First-principles data

DFT (PBEsol) predicts that Pt_Co in CoMn3V2Si2 (R3m) (1 out of 4) has a substitutional energy of 0.46 eV. r2SCAN meta-GGA gives Cd6Mn (Cmcm) a density of states within about 0.4 eV of the Fermi energy of 0.420 states/eV per atom, a spin polarization near E_F of -26.75 % and a highest spin moment of any atom of 3.967 Bohr magnetons. HSE06 hybrid DFT gives Ca substituting for Sc in La2ScAlO6 (P21/c) (1 in 4) (remark: doubtful) a total spin magnetic moment of the cell of 1 Bohr magnetons. SevenNet-l3i5+D3(BJ) (machine-learned potential) predicts that ordered Zn0.5Hg0.5GeP1.5As0.5 (P1) has a V/N of 21.8 Å³/atom. r2SCAN meta-GGA gives Zn substituting for Pt in HfPtSi (Pnma) (1 in 8) a cell parameter a of 6.545 Å, a b-axis lattice constant of 3.899 Å, a c of 7.521 Å, a mean distance between the dopant and its 12 nearest neighbours of 2.820 Å and a relative change in volume per atom of -0.035 %. r2SCAN+D3(BJ) predicts that ordered ZrNBr0.25Cl0.25I0.5 (Fmm2) has a formation energy of -1.94 eV per atom. DFT (PBEsol) predicts that a (110)-oriented MoAs2 surface (C2/m) (9.1 Å slab) has a work function Φ of 4.75 eV. HSE06 hybrid DFT predicts that Co2CdF6 (P-31m) has a theoretical bandgap of 3.81 eV. SG4 predicts that O substituting for N in HfN (P63/mmc) (1 in 16) has a density of states within about 0.4 eV of the Fermi energy of 0.205 states/eV per atom. MS-PBEl predicts that neutral V_N (site 2 of 2) in WTaN (P31m) (cell size N_atoms = 27) has a density of states within about 0.4 eV of the Fermi energy of 0.516 states/eV per atom. SCAN+rVV10 gives Y3Rh2AuIn3 (P31m) a density of states within about 0.4 eV of the Fermi energy of 0.604 states/eV per atom. r2SCAN meta-GGA gives Co_Pt in Al3NiPt (P3m1) (1 out of 6) a cell parameter a of 4.094 Å, a c of 5.011 Å, a mean distance between the dopant and its 11 nearest neighbours of 2.544 Å and a relative change in volume per atom of -1.487 %. rMS-RPBEl predicts that a (101)-oriented Cu2PS4 surface (I-42m) (13.8 Å slab) has a density of states within about 0.2 eV of the Fermi energy of 0.883 states/eV per atom. TASK gives Cr substituting for Ga in rock-salt GaN (Fm-3m) (1 in 27) a total spin magnetic moment of the cell of 3.003 Bohr magnetons and a highest spin moment of any atom of 3.123 Bohr magnetons. r2SCAN meta-GGA gives Al2IrCoO8 (Immm) a density of states within about 0.4 eV of the Fermi energy of 0.286 states/eV per atom, a spin polarization near E_F of 10.84 %, a G_VRH of 129.1 GPa, a Young's modulus (Voigt–Reuss–Hill average) of 329.2 GPa, a highest spin moment of any atom of 0.716 Bohr magnetons and an energy relative to the composition-weighted average of IrAlO4 and CoAlO4 in their Cmmm forms of -40.03 meV/atom. DFT (PBEsol) gives Ni2Co5Fe (I4/mmm) a V/N of 10.5 Å³/atom.